DFT results

1. triclinic C₁₄H₁₄CdO₈ (P1̄, no. 2): r²SCAN+rVV10 mean Bader atomic volume of cadmium 15.0 Å³, mean Bader atomic volume of hydrogen 4.9 Å³, mean Bader atomic volume of carbon 9.0 Å³, mean Bader atomic volume of oxygen 15.7 Å³
2. tetragonal intermetallic Mn₂RuRh (P4/mmm, no. 123): r²SCAN mean Bader atomic volume of manganese 10.2 Å³, mean Bader atomic volume of ruthenium 17.0 Å³, mean Bader atomic volume of rhodium 17.1 Å³
3. hexagonal tin tungsten oxide (Sn₅W₈O₂₂) (P6₃/m, no. 176): r²SCAN+U mean Bader atomic volume of tin 23.4 Å³, mean Bader atomic volume of tungsten 10.1 Å³, mean Bader atomic volume of oxygen 13.0 Å³
4. BaCo2V2O8 (R-3): r²SCAN+U mean Bader atomic volume of barium 24.1 Å³, mean Bader atomic volume of cobalt 8.8 Å³, mean Bader atomic volume of vanadium 7.4 Å³, mean Bader atomic volume of oxygen 13.9 Å³
5. monoclinic hafnium cobalt iridium antimonide (Hf₂CoIrSb₂) (Pm, no. 6): r²SCAN mean Bader atomic volume of hafnium 14.4 Å³, mean Bader atomic volume of cobalt 16.1 Å³, mean Bader atomic volume of iridium 24.2 Å³, mean Bader atomic volume of antimony 24.2 Å³
6. tetragonal intermetallic Sc₄RhPt₃ (P4/mmm, no. 123): r²SCAN mean Bader atomic volume of scandium 10.1 Å³, mean Bader atomic volume of rhodium 23.1 Å³, mean Bader atomic volume of platinum 25.4 Å³
7. rhombohedral intermetallic Mg₆In₁₂Sn (R3̄m, no. 166): r²SCAN mean Bader atomic volume of magnesium 9.0 Å³, mean Bader atomic volume of indium 31.9 Å³, mean Bader atomic volume of tin 46.2 Å³
8. rhombohedral lead bismuth telluride (Pb₃Bi₂Te₆) (R3̄m, no. 166): r²SCAN+rVV10 mean Bader atomic volume of lead 27.4 Å³, mean Bader atomic volume of bismuth 27.8 Å³, mean Bader atomic volume of tellurium 40.3 Å³
9. orthorhombic lanthanum vanadium arsenide (LaVAs₃) (Pbcm, no. 57): r²SCAN mean Bader atomic volume of lanthanum 21.5 Å³, mean Bader atomic volume of vanadium 10.6 Å³, mean Bader atomic volume of arsenic 24.3 Å³
10. tetragonal intermetallic YMg₂Cu₄ (I4/mmm, no. 139): r²SCAN mean Bader atomic volume of yttrium 15.9 Å³, mean Bader atomic volume of magnesium 6.0 Å³, mean Bader atomic volume of copper 21.5 Å³
11. monoclinic calcium tantalum vanadium oxide (Ca₂TaVO₆) (P2₁/c, no. 14): r²SCAN+U mean Bader atomic volume of calcium 11.4 Å³, mean Bader atomic volume of tantalum 8.8 Å³, mean Bader atomic volume of vanadium 7.8 Å³, mean Bader atomic volume of oxygen 12.9 Å³
12. rhombohedral barium manganese titanium oxide (Ba₄Mn₃TiO₁₂) (R3̄m, no. 166): r²SCAN+U mean Bader atomic volume of barium 21.2 Å³, mean Bader atomic volume of manganese 6.6 Å³, mean Bader atomic volume of titanium 7.0 Å³, mean Bader atomic volume of oxygen 12.2 Å³
13. cubic intermetallic Sc₄PdIn₁₂ (Im3̄m, no. 229): r²SCAN mean Bader atomic volume of scandium 14.1 Å³, mean Bader atomic volume of palladium 20.8 Å³, mean Bader atomic volume of indium 25.7 Å³
14. hexagonal intermetallic Hf₅CuPb₃ (P6₃/mcm, no. 193): r²SCAN mean Bader atomic volume of hafnium 16.9 Å³, mean Bader atomic volume of copper 18.6 Å³, mean Bader atomic volume of lead 29.1 Å³
15. tetragonal intermetallic Ni₃Pt₂ (I4/mmm, no. 139): r²SCAN mean Bader atomic volume of nickel 10.6 Å³, mean Bader atomic volume of platinum 15.6 Å³
16. tetragonal intermetallic PdPtAu₆ (P4/mmm, no. 123): r²SCAN mean Bader atomic volume of palladium 15.3 Å³, mean Bader atomic volume of platinum 17.3 Å³, mean Bader atomic volume of gold 17.0 Å³
17. tetragonal intermetallic Fe₄CuZn₄ (I4/mmm, no. 139): r²SCAN mean Bader atomic volume of iron 12.2 Å³, mean Bader atomic volume of copper 13.0 Å³, mean Bader atomic volume of zinc 12.8 Å³
18. RuI2Cl (Amm2): r²SCAN+rVV10 mean Bader atomic volume of ruthenium 14.7 Å³, mean Bader atomic volume of iodine 38.5 Å³, mean Bader atomic volume of chlorine 28.4 Å³
19. hexagonal intermetallic Sr₂RhGa₃ (P6₃/mmc, no. 194): r²SCAN mean Bader atomic volume of strontium 18.8 Å³, mean Bader atomic volume of rhodium 24.2 Å³, mean Bader atomic volume of gallium 22.1 Å³
20. tetragonal Ba₃Lu₂O₅F₂ (I4/mmm, no. 139): r²SCAN mean Bader atomic volume of barium 25.3 Å³, mean Bader atomic volume of lutetium 11.6 Å³, mean Bader atomic volume of oxygen 14.9 Å³, mean Bader atomic volume of fluorine 17.2 Å³
21. SrCa3Pd (Pmn21): r²SCAN+rVV10 mean Bader atomic volume of strontium 31.8 Å³, mean Bader atomic volume of calcium 32.1 Å³, mean Bader atomic volume of palladium 63.5 Å³
22. tetragonal hafnium nickel tin antimonide (Hf₁₀NiSnSb₄) (I422, no. 97): r²SCAN mean Bader atomic volume of hafnium 17.3 Å³, mean Bader atomic volume of nickel 19.3 Å³, mean Bader atomic volume of tin 25.4 Å³, mean Bader atomic volume of antimony 28.7 Å³
23. monoclinic Li₂Cd₂TeO₆ (C2/m, no. 12): r²SCAN mean Bader atomic volume of lithium 3.5 Å³, mean Bader atomic volume of cadmium 15.0 Å³, mean Bader atomic volume of tellurium 8.5 Å³, mean Bader atomic volume of oxygen 15.5 Å³
24. monoclinic Tl₃BSe₂S (P2₁/m, no. 11): r²SCAN+rVV10 mean Bader atomic volume of thallium 29.9 Å³, mean Bader atomic volume of boron 6.2 Å³, mean Bader atomic volume of selenium 30.0 Å³, mean Bader atomic volume of sulfur 29.3 Å³